formula	space group	functional	result
Ge7SiAs8Se8	Fdd2	r2SCAN+rVV10	volume 26 Å³ per atom
rocksalt terbium monoarsenide	-	r2SCAN	density 7.83 g/cm³; energy above competing phases -292 meV/atom; states at Fermi level 0.08 per eV per atom